DFT results

With DFT-PBEsol, we obtain for the (10-10) surface of Sc4AgCu2Ga [R-3m] (6.7 Å film) a surface energy σ of 1.54 J/m2.

Calculations on the (010) face of strontium lead tin oxide (Sr2PbSnO6) [No. 14] (8.8 Å thick film) with DFT-PBEsol yield a surface energy σ of 1.08 J/m2.

Calculations on the (100) face of cadmium mercury zinc selenide (CdHg2Zn2Se5) [No. 119] (8.3 Å thick film) with PET-OMat-S (machine-learned potential) yield a surface energy σ of 0.20 J/m2.

Calculations on the (100) face of francium cadmium phosphide (FrCdP) [No. 129] (9.0 Å thick film) with PET-MAD-S 1.6 (machine-learned potential) yield a surface energy σ of 0.36 J/m2.

With DFT-PBEsol, we obtain for the (010) face of niobium platinum silicide (NbPtSi) [No. 62] (7.6 Å thick film) a surface energy σ of 2.61 J/m2.

Calculations on the (100) surface of MgLaRhGe2 [I-4m2] (8.3 Å film) with HSEsol (remark: doubtful: it includes the strain energy of another functional's geometry) yield a surface energy σ of 1.39 J/m2.

Calculations on the (010) face of hafnium selenide (Hf3Se) [No. 63] (10.2 Å thick film) with hybrid DFT (HSE06) (remark: doubtful: it includes the strain energy of another functional's geometry) yield a surface energy σ of 2.08 J/m2.

Calculations on the (10-10) face of manganese aluminum silicide (MnAl6Si2) [No. 189] (11.8 Å thick film) with HSE12s (remark: doubtful: it includes the strain energy of another functional's geometry) yield a surface energy σ of 0.94 J/m2.

Calculations on a (110)-oriented Hf3SiN surface [No. 63] (6.4 Å thick film) with hybrid DFT (HSE06) (remark: doubtful: it includes the strain energy of another functional's geometry) yield a surface energy σ of 2.35 J/m2.

With MS-PBEl, we obtain for the (110) face of ruthenium zinc silicide (Ru3ZnSi2) [No. 123] (8.2 Å thick film) (remark: doubtful: it includes the strain energy of another functional's geometry) a surface energy σ of 2.14 J/m2.

With r²SCAN+D3(BJ)-ATM, we obtain for a (11-20)-oriented NaKPH surface [No. 156] (14.9 Å thick film) a surface energy σ of 0.38 J/m2.

Calculations on the (100) surface of MgC2 [P42/mnm] (7.8 Å film) with DFT (LDA) (remark: doubtful: it includes the strain energy of another functional's geometry) yield a surface energy σ of 1.36 J/m2.

Calculations on a (001)-oriented tetragonal WBaO4 surface (12.5 Å thick film) with MACE-MPA-0 (machine-learned potential) yield a surface energy σ of 0.41 J/m2.

Calculations on a (110)-oriented rutile VO2 surface (12.8 Å thick film) with r²SCAN+D3(BJ)-ATM yield a surface energy σ of 0.51 J/m2.

With PET-OMat-S (machine-learned potential), we obtain for the (100) face of CaPd2In7 intermetallic [No. 139] (9.2 Å thick film) a surface energy σ of 0.59 J/m2.

With GAM, we obtain for the (10-10) face of magnesium hafnium nitride (MgHfN2) [No. 166] (5.5 Å thick film) (remark: doubtful: it includes the strain energy of another functional's geometry) a surface energy σ of 2.86 J/m2.

With DFT (r2SCAN), we obtain for the (100) face of TiPt7 intermetallic [No. 139] (9.7 Å thick film) a surface energy σ of 2.21 J/m2.

Calculations on a (11-20)-oriented V2Ti2C3N surface [No. 166] (7.4 Å thick film) with DFT-PBEsol yield a surface energy σ of 3.46 J/m2.

Calculations on the (110) face of TiTaMoCo intermetallic [No. 216] (4.3 Å thick film) with DFT (r2SCAN) yield a surface energy σ of 2.52 J/m2.

With DFT-PBEsol, we obtain for the (110) face of ZrAuGa intermetallic [No. 216] (4.4 Å thick film) a surface energy σ of 1.72 J/m2.

With optB86b-vdW, we obtain for the (101) face of YAg8 intermetallic [No. 139] (7.6 Å thick film) (remark: doubtful: it includes the strain energy of another functional's geometry) a surface energy σ of 1.14 J/m2.

Calculations on the (010) face of hafnium palladium silicide (Hf2PdSi2) [No. 12] (7.8 Å thick film) with DFT (r2SCAN) yield a surface energy σ of 2.38 J/m2.

With PET-OMAD-S (machine-learned potential), we obtain for the (11-20) face of MgLaPd4In2 intermetallic [No. 166] (4.5 Å thick film) a surface energy σ of 0.99 J/m2.

With HISS, we obtain for the (010) face of cadmium mercury telluride (CdHg2Te3) [No. 9] (6.9 Å thick film) (remark: doubtful: it includes the strain energy of another functional's geometry) a surface energy σ of 0.24 J/m2.

With DFT-PBEsol, we obtain for the (110) surface of ScTe [P4/nmm] (14.1 Å film) a surface energy σ of 0.48 J/m2.

With hybrid DFT (HSE06), we obtain for the (001) face of RhPt8Pd2 intermetallic [No. 12] (11.9 Å thick film) (remark: doubtful: it includes the strain energy of another functional's geometry) a surface energy σ of 1.87 J/m2.

With hybrid DFT (HSE06), we obtain for a (100)-oriented Ba2CdAsBi surface [No. 36] (4.7 Å thick film) a surface energy σ of 0.52 J/m2.

With WC, we obtain for the (001) surface of Ru2Si [C2/m] (21.7 Å film) (remark: doubtful: it includes the strain energy of another functional's geometry) a surface energy σ of 2.91 J/m2.

Calculations on a (110)-oriented Sn2Pb3SeTe4 surface [No. 139] (9.5 Å thick film) with DFT (LDA) yield a surface energy σ of 0.34 J/m2.

With PET-OMat-S (machine-learned potential), we obtain for the (11-20) face of Pt2NiAgAl6 intermetallic [No. 156] (4.2 Å thick film) a surface energy σ of 1.22 J/m2.

Calculations on the (010) face of Ti4Ir3 intermetallic [No. 2] (11.5 Å thick film) with MACE-MPA-0 (machine-learned potential) (remark: doubtful) yield a surface energy σ of 1.94 J/m2.

With DFT (r2SCAN), we obtain for the (001) face of sodium ruthenium bismuth oxide (NaRuBi2O6) [No. 14] (16.0 Å thick film) (remark: not the ground state) a surface energy σ of 0.77 J/m2.